According to r2SCAN, ordered PbZr0.2Ti0.8O3 [Cmm2] has a shear modulus of elasticity of 46 GPa and a Young's modulus (Y) of 117 GPa. According to r2SCAN, SnLiBr3 [R3c] has a shear modulus of elasticity of 5 GPa and a Young's modulus (Y) of 13 GPa.